DFT results

[r²SCAN+rVV10] amorphous SiO2 with 4.1 OH per nm², band of the Si-O stretch of OH bonded to Si (3 modes per cell) at the reacting site before the step O-H* + Si(nPr)(OMe)3 → O-Si(nPr)(OMe)2* + MeOH, 1.5 nm² cell (remark: such values missed their lab check in r2SCAN+rVV10; one small patch, and a learned potential made the glass; less sure, as it couples to atoms that were held): harmonic wavenumber of the band's lowest mode = 917 cm-1, harmonic wavenumber of the band's highest mode = 965 cm-1, harmonic wavenumber (as seen by a field normal to the surface) = 959 cm-1, harmonic wavenumber (as seen by a field parallel to the surface) = 952 cm-1